Formula & Space group & System & Method & Remark & Result \\
\hline
RbAu3Si & R3 & Pb incorporated on the Si sublattice (Pb_Si), 1/7 substitution & optB88-vdW & doubtful: it includes the strain energy of another functional's geometry & substitution energy 0.7 eV \\
NaLiTe & P-62m & Bi incorporated on the Te sublattice (Bi_Te) (next to 6 Li and 3 Na), 5.56% Bi doping & DFT-HSE06 & - & total spin moment per cell 1 μB; maximum spin magnetic moment on a single atom 0.313 μB \\
TaSi6C7 & R3m & - & r2SCAN+D3(BJ)+SOC & - & DOS near E_F (about ±0.4 eV) 0.134 states/eV per atom \\
Cr5B2Ge & I4/mcm & neutral C interstitial, 32-atom cell & DFT-r2SCAN & - & largest host-atom relaxation distance 0.222 Å \\
Ag19AuSn8 & P1 & - & r2SCAN+SOC & - & DOS near E_F (about ±0.4 eV) 0.296 states/eV per atom \\
MgSn3O4 & I4mm & two-dimensional crystal, layer count 2 & DFT (LDA) & doubtful & electron work function 2.7 eV \\
Hf3Ru2Pd (101) surface & P4/mmm & 12.1 Å slab & r2SCAN+SOC & - & DOS near E_F (about ±0.2 eV) 0.620 states/eV per atom \\
Rb4SeTe & R-3m & - & DFT-PBEsol & - & theoretical band gap 1.8 eV \\
Ca2HfZr3Ir4 & C222 & - & DFT-r2SCAN & - & volume 22 Å³/atom \\
CdHgSeTe & Pmc2_1 & - & DFT-r2SCAN & - & cell length a 4.504 Å; b lattice parameter 7.762 Å; length of lattice vector c 7.369 Å \\
CrPdAs & Pnma & - & DFT-PBEsol & - & volume 15 Å³/atom \\
TaNb4V2N7 & P-6m2 & - & DFT-HSE06 & - & theoretical energy of the lowest unoccupied state relative to the highest occupied state 0.000 eV \\